## bcc W Σ3 (111)[1-10] symmetric tilt GB with Cl at the boundary, at interstitial sites, 5.75 atoms nm⁻² of solute
r2SCAN results
shortest Cl-W distance: 2.35 Å
Bader charge of the Cl solute: -0.97 e
expansion normal to the boundary, relative to the clean one: 0.51 Å